{"compound": "amorphous InGaZnO4 of low density (4.75 g/cm³)", "system": "Zn atom (bonded to 4 O at 1.90 to 2.00 Å), defect-free, quenched sample 3", "method": "r²SCAN with semicore states", "remark": "such values missed their lab check; a learned potential made the glass", "⁶⁷Zn quadrupolar coupling constant C_Q [MHz]": 27.0}
{"compound": "a-Si3N4 (4.3 NH2/nm², 4.3 NH/nm²) vs. a-SiO2 (4.1 OH/nm²)", "system": "initial uptake of MoCl5 after the inhibitor acetic acid (100 Pa; a full layer wherever it stays), under 10 Pa of precursor", "method": "transition-state theory on HSE06-D3(BJ)//r²SCAN+rVV10 (no better than guessing on published processes)", "remark": "r2SCAN+rVV10 missed its lab check on sticking probabilities; first steps on ideal surfaces, not a film's selectivity; one patch of a glass that a learned potential made; the limits are for a further step that takes 1 s or no time; the slab has a lower form; this approach missed its lab check on selectivity; uptake on Si3N4 is rough", "lower limit of the base-10 logarithm of the rate of uptake on Si3N4 relative to that on SiO2 at 250 °C": 10.3, "log10 of the Si3N4/SiO2 uptake rate ratio, upper limit, at 250 °C": 18.0}
{"compound": "La2Te5", "space_group": "Cmcm", "system": "r²SCAN geometry, a < c < b setting", "method": "PBEsol + Boltzmann transport with a constant relaxation time", "remark": "the same calculation in r2SCAN missed its lab check on Hall coefficients for a constant mean free path; without dispersion, so weakly bound layers or chains may lie too far apart; the mean Hall coefficient's sign depends on the scattering that is assumed; may not be converged; so anisotropic that a polycrystal's value can lie far from the mean; numerically unsure, as it hardly conducts in one direction", "ordinary Hall coefficient for B ∥ a and ω_cτ ≪ 1 at 295 K (R_H < 0 for electrons) [×10⁻¹⁰ m³/C]": -1.84, "ordinary R_H at 295 K (H ∥ b, low-field limit, negative if electron-like) [×10⁻¹⁰ m³/C]": 1.14, "normal Hall coefficient at 295 K in a weak magnetic field parallel to c (negative for n-type conduction) [×10⁻¹⁰ m³/C]": -3.37, "direction-averaged initial slope dρ_H/dB of the ordinary Hall resistivity at 295 K (negative if electron-like) [×10⁻¹⁰ m³/C]": -1.36}
{"compound": "Ag5 cluster on Mo(110)", "system": "unreacted on the surface", "method": "GGA-PBEsol", "remark": "the same calculation in r2SCAN+rVV10 missed its lab check", "energy of the heaped or upright form less the flat-lying form [eV]": 0.98}
{"compound": "the gas-phase dissociative electron attachment e⁻ + AlMe2(nBu) → AlMe2⁻ + nBu", "method": "PBE0-D3(BJ)//ωB97X-D3(BJ)", "remark": "not checked against measurements", "thermochemical threshold E_th(0 K) [eV]": 2.42}
{"compound": "reaction Ru(Me-amd)2(CO)2* → Ru(Me-amd)(CO)2* + Me-amd* on Ru(10-11)", "system": "Me-amd: N,N'-dimethylacetamidinate", "method": "rev-vdW-DF2", "remark": "a lower path, on which other bonds change too, may exist", "d_TS(Ru-N), breaking bond [Å]": 2.71, "transition-state imaginary-mode wavenumber with immobile slab atoms, sign dropped [1/cm]": 120, "total net Bader charge of the adsorbed species in the TS geometry [e]": -1.31, "ZPE correction to the forward barrier [eV]": -0.03}
{"compound": "the gas-phase reaction SnCl2(CO) → SnCl2 + CO", "method": "PBE0-D3(BJ)", "remark": "not checked against measurements; a ligand is only loosely held", "DH_298 (bond dissociation enthalpy) [kJ/mol]": 19.2, "ΔS_rxn at 298 K and 1 bar [J/(mol K)]": 118}
{"compound": "intermediate in the aqueous oxidation of the Ga-As bond of Ga(OH)2(H2O)-AsH2 (a cluster model of GaAs) by H2O2", "system": "2 further explicit waters, etchant at 1 mol/L, multistep oxidation; at this point: with the bond whole and no new group other than water on the metal after the oxidant has split", "method": "ωB97M-V/SMD//B3LYP-D4", "Wiberg bond order between the central Ga and the leaving As": 0.61, "intrinsic atomic orbital partial charge on the central gallium atom [e]": 1.21, "partial charge on the leaving arsenic from intrinsic atomic orbital analysis [e]": 0.82}
{"compound": "amorphous multicomponent oxide with In, Ga and Zn cations in a mole ratio of 4:1:1", "system": "O atom (bonded to 3 In and 1 Zn; 3.90 Å from the defect) at an O vacancy holding two H (charge 0; as two H on metals; the missing O was bonded to 3 In and 1 Ga; nearest metals In at 2.2 Å, In at 2.2 Å, In at 2.2 Å, Ga at 2.3 Å and In at 3.1 Å)", "method": "HSE06 on r²SCAN geometries", "remark": "such values missed their lab check; a learned potential made the glass", "¹⁷O quadrupole coupling C_Q (eQV_zz/h) [MHz]": 1.63}
{"compound": "dissociative electron capture by gaseous LaCl2Br to give LaClBr⁻ and atomic chlorine", "method": "PBE0-D3(BJ)//ωB97X-D3(BJ)", "remark": "not checked against measurements", "thermochemical threshold E_th(0 K) [eV]": 4.09}
{"compound": "otherwise clean AlN(10-10)", "system": "reaction C2H5* + H* → C2H6(g) (recombinative desorption) at two bonded surface atoms (Al-C2H5 and N-H), 1.23 nm² cell", "method": "transition-state theory on r²SCAN+rVV10", "remark": "this method missed its lab check on barriers", "log10 of the rate constant in s⁻¹ at 1100 °C": 6.9, "log10 of the rate constant in s⁻¹ at 1350 °C": 8.0, "log10 of the rate constant in s⁻¹ at 1600 °C": 8.7}
{"compound": "the reaction H2O* + F* → HF* + OH* on Rh(111)", "method": "rev-vdW-DF2", "d_TS(O-H), breaking bond [Å]": 2.06, "length of the forming H-F bond in the transition state [Å]": 0.95, "transition-state imaginary-mode wavenumber with immobile slab atoms, sign dropped [1/cm]": 277, "total net Bader charge of the adsorbed species in the TS geometry [e]": -0.54, "ZPE correction to the forward barrier [eV]": -0.07}